crystal	case	theory	remark	band position with Morse anharmonic correction [cm⁻¹]
β-Si₃N₄(0001) functionalized with NH₂ at 6.0/nm² and NH at 6.0/nm²	band of the free N-H stretch of hydrogen-bonded NH2 bonded to Hf and Si (one mode per cell) at the reacting site after the step N-HfCl3* + NH3 → N-HfCl2(NH2)* + HCl (earlier: HfCl4 binds at N-H and loses Cl as HCl), 1.5 nm² cell	r2SCAN+rVV10	such values missed their lab check in r2SCAN+rVV10; the product may have lower forms; rough for a hydrogen-bonded group	3287
amorphous SiO2 with 4.1 OH per nm²	band of the O-H stretch of hydrogen-bonded OH bonded to Si (the higher in wavenumber of 2 such; one mode per cell) at the reacting site before the step O-H* + O-SiH3* → (O)2SiH2* + H2 (earlier: SiH3(NiPr2) binds at O-H and loses NiPr2 as HNiPr2), 1.5 nm² cell	r2SCAN+rVV10	such values missed their lab check in r2SCAN+rVV10; one small patch, and a learned potential made the glass; rough for a hydrogen-bonded group	3479
α-Al₂O₃(0001) (hydroxylated, bridging OH: 15.3 nm⁻²)	band of the O-H stretch of hydrogen-bonded OH bonded to two Al (one mode per cell) at the reacting site after the step O-H* + SiCl4 → O-SiCl3* + HCl, 1.4 nm² cell	r2SCAN+rVV10	such values missed their lab check in r2SCAN+rVV10; the product may have lower forms; rough for a hydrogen-bonded group	3563